Calculated properties

Crystal, Symmetry, System, Functional, Remark, Result
HfRhGe, P-62m, (11-21) face, RPBE, -, DFT-RPBE adsorption energy E_ads of O -1.74 eV
Ta4Nb4Ru, I4/mmm, (110) face, RPBE, -, DFT-RPBE adsorption energy E_ads of O -2.36 eV
FeB, Cmcm, (111) surface, RPBE, -, DFT-RPBE adsorption energy E_ads of O -0.249 eV
chalcopyrite CdGeP2, I-42d, (110) face, RPBE, -, DFT-RPBE adsorption energy E_ads of O 0.43 eV
CdInSbTe, R3m, (11-20) face, RPBE, relaxed again to a volume 10% larger than its try's, DFT-RPBE adsorption energy E_ads of O 1.23 eV; RPBE-calculated adsorption energy E_ads for CO -0.04 eV; O adsorption energy minus CO adsorption energy (RPBE) 1.27 eV
Ta2Mn3Ru, P63/mmc, (10-10) surface, RPBE, -, DFT-RPBE adsorption energy E_ads of O -2.47 eV; DFT-RPBE adsorption energy E_ads of N -2.27 eV; RPBE adsorption energy difference E_ads(N) − E_ads(O) 0.195 eV
Fe3Rh4Si, I4/mmm, (114) face, RPBE, -, DFT-RPBE adsorption energy E_ads of O -0.234 eV
ZrZnAl2, P4/mmm, (111) face, RPBE, -, DFT-RPBE adsorption energy E_ads of O -1.80 eV; RPBE-calculated adsorption energy E_ads for CO -1.29 eV; O adsorption energy minus CO adsorption energy (RPBE) -0.51 eV
Fe2Co3, I4/mmm, "(110) face, slab: large", RPBE, -, DFT-RPBE adsorption energy E_ads of O -0.343 eV
Co2AlSi2, P-3m1, -, RPBE, −0.49 eV on another face, DFT-RPBE adsorption energy E_ads of O 0.11 eV
Hf3S, Cmcm, (010) face, RPBE, -, DFT-RPBE adsorption energy E_ads of O -3.34 eV
Pt5HgP, P4/mmm, "(001) surface, slab: large", RPBE, -, DFT-RPBE adsorption energy E_ads of O 0.261 eV
epsilon-Cu3Sn, Cmcm, (010) surface, RPBE, -, DFT-RPBE adsorption energy E_ads of O 1.18 eV; RPBE-calculated adsorption energy E_ads for CO -0.39 eV; O adsorption energy minus CO adsorption energy (RPBE) 1.57 eV
MnP-type FeAs, Pnma, (101) face, RPBE, -, DFT-RPBE adsorption energy E_ads of O 0.418 eV
MnFe2Ga3, Cmmm, (131) face, RPBE, -, DFT-RPBE adsorption energy E_ads of O -0.05 eV; RPBE-calculated adsorption energy E_ads for CO -1.33 eV; O adsorption energy minus CO adsorption energy (RPBE) 1.28 eV
GdCoSi, P4/nmm, (001) face, RPBE, -, DFT-RPBE adsorption energy E_ads of O -1.516 eV
GdNi2Ge2, I4/mmm, (103) surface, RPBE, -, DFT-RPBE adsorption energy E_ads of O -0.846 eV
NbGeSb, P4/nmm, "(001) face, slab: large", RPBE, -, DFT-RPBE adsorption energy E_ads of O 0.79 eV
YNiBC, P4/nmm, (001) face, RPBE, -, DFT-RPBE adsorption energy E_ads of O -0.361 eV
ScNi2Ge, Fm-3m, (110) face, RPBE, -, DFT-RPBE adsorption energy E_ads of O -1.944 eV
SrCu4As2, R-3m, -, RPBE, −1.25 eV and +0.19 eV on other faces, DFT-RPBE adsorption energy E_ads of O 0.18 eV
Ag2Zn2Al, C2/c, (112) face, RPBE, -, DFT-RPBE adsorption energy E_ads of O -0.24 eV; RPBE-calculated adsorption energy E_ads for CO -0.22 eV; O adsorption energy minus CO adsorption energy (RPBE) -0.02 eV
rock-salt ZrC, Fm-3m, "(100) face, slab: large", RPBE, -, DFT-RPBE adsorption energy E_ads of O -0.063 eV
Gd2Ni2In, Cmmm, "(100) surface, slab: large", RPBE, -, DFT-RPBE adsorption energy E_ads of O -1.90 eV